Computed values

Within r2SCAN, Y4Sn3 [I-43d] is found to have a mass density of 5.87 g/cc, an E_compound − E_competing phases of -2 meV/atom, a cohesive energy per atom of 4.63 eV/atom and a density of states at the Fermi level of 0.10 per eV per atom. Within r2SCAN+rVV10, P2Se2S [C2] is found to have a mass density of 3.40 g/cc, an E_compound − E_competing phases of 12 meV/atom and a cohesive energy per atom of 3.22 eV/atom. Hf3TiBN3 [Pm-3m] was studied in r2SCAN, where its mass density equals 11.29 g/cc, its cohesive energy per atom equals 7.14 eV/atom and its density of states at the Fermi level equals 0.35 per eV per atom. Within vdW-DF-cx, SiS2 [P2_1/c] is found to have a mass density of 2.26 g/cc and an E_compound − E_competing phases of -416 meV/atom. When SiS2 (orthorhombic, Ibam) is measured, the density is 2.02 g/cm³. KNbWO6 [P2] was studied in r2SCAN, where its mass density equals 5.61 g/cc, its E_compound − E_competing phases equals -9 meV/atom and its cohesive energy per atom equals 6.19 eV/atom. Within r2SCAN+rVV10, TlNdTe2 [R-3m] is found to have a mass density of 6.95 g/cc and an E_compound − E_competing phases of -31 meV/atom. Measurements on it find a density of 6.9 g/cm³ (α-NaFeO2 type, X-ray density). Within r2SCAN+rVV10, InSnSBr [Pmn2_1] is found to have a mass density of 5.17 g/cc and a cohesive energy per atom of 3.28 eV/atom. Within r2SCAN+rVV10, TlICl [I4/mmm] is found to have a mass density of 4.78 g/cc and a cohesive energy per atom of 2.41 eV/atom. K2Au [I4/mcm] was studied in r2SCAN, where its mass density equals 3.76 g/cc, its E_compound − E_competing phases equals 37 meV/atom, its cohesive energy per atom equals 1.91 eV/atom and its density of states at the Fermi level equals 0.42 per eV per atom. Within r2SCAN, CaTa2O6 [Immm] is found to have a mass density of 7.03 g/cc, an E_compound − E_competing phases of 63 meV/atom and a cohesive energy per atom of 7.12 eV/atom. langasite-type Ba3Ga3NbSi2O14 was studied in r2SCAN, where its mass density equals 5.03 g/cc, its E_compound − E_competing phases equals -14 meV/atom and its cohesive energy per atom equals 5.93 eV/atom. Within r2SCAN+rVV10, KNa2Bi3 [Pmmm] is found to have a mass density of 6.53 g/cc, an E_compound − E_competing phases of 23 meV/atom, a cohesive energy per atom of 2.20 eV/atom and a density of states at the Fermi level of 0.32 per eV per atom. CuAl [Pm-3m] was studied in r2SCAN, where its mass density equals 5.82 g/cc, its E_compound − E_competing phases equals 69 meV/atom, its cohesive energy per atom equals 3.91 eV/atom and its density of states at the Fermi level equals 0.26 per eV per atom. Measurements on CuAl (η, C2/m) find a density of 5.31 g/cm³. SnI3F [R3m] was studied in r2SCAN+rVV10, where its mass density equals 4.57 g/cc and its cohesive energy per atom equals 2.69 eV/atom. Within optB86b-vdW, (NO2)PF6 [Cmmm] is found to have a mass density of 2.66 g/cc and an E_compound − E_competing phases of 10 meV/atom. Within r2SCAN, SrTaN2 [P6_3/mmc] is found to have a mass density of 9.39 g/cc, a cohesive energy per atom of 5.94 eV/atom and a density of states at the Fermi level of 0.298 per eV per atom. Within optB86b-vdW, ZnIn2Se4 [I-4] is found to have a mass density of 5.35 g/cc and an E_compound − E_competing phases of -24 meV/atom. Experimentally, it has a density of 5.36 g/cm³ (tetragonal, directly measured, not X-ray). Within r2SCAN, BiAsO4 [P21/c] is found to have a mass density of 7.14 g/cc, an E_compound − E_competing phases of -135 meV/atom and a cohesive energy per atom of 4.18 eV/atom. Experimentally, it has a density of 7.14 g/cm³ (monoclinic, 298 K). Within r2SCAN, LaIr2GeSi [I4mm] is found to have a mass density of 11.40 g/cc, an E_compound − E_competing phases of -3 meV/atom, a cohesive energy per atom of 6.35 eV/atom and a density of states at the Fermi level of 0.31 per eV per atom. Within r2SCAN+rVV10, 3R-TaS2 is found to have a mass density of 6.90 g/cc, an E_compound − E_competing phases of 7 meV/atom and a density of states at the Fermi level of 0.59 per eV per atom. In the lab, TaS2 (trigonal) shows a density of 7.16 g/cm³ (powder, x-ray diffraction). Within r2SCAN, ZrTaN2 [P6_3/mmc] is found to have a mass density of 11.09 g/cc, an E_compound − E_competing phases of 138 meV/atom, a cohesive energy per atom of 7.32 eV/atom and a density of states at the Fermi level of 0.45 per eV per atom. ZrNiSb [Pnma] was studied in r2SCAN, where its mass density equals 8.45 g/cc, its E_compound − E_competing phases equals 42 meV/atom, its cohesive energy per atom equals 4.98 eV/atom and its density of states at the Fermi level equals 0.48 per eV per atom. Within r2SCAN+rVV10, KNaHF [R3m] is found to have a mass density of 2.12 g/cc, an E_compound − E_competing phases of 48 meV/atom and a cohesive energy per atom of 2.92 eV/atom. Within r2SCAN, Li17Sr6Si7 [Fm-3m] is found to have a mass density of 2.18 g/cc, an E_compound − E_competing phases of 34 meV/atom, a cohesive energy per atom of 2.63 eV/atom and a density of states at the Fermi level of 0.28 per eV per atom.